Simulation summary

ordered Mg0.25Hg0.75S0.25Se0.5Te0.25 in Cm, -2.4% biaxial strain parallel to (100); mBJ; theoretical Eg (direct): 0.966 eV
SrB2PtO6 in R-3; DFT (PBEsol); theoretical VBM–CBM gap: 2.30 eV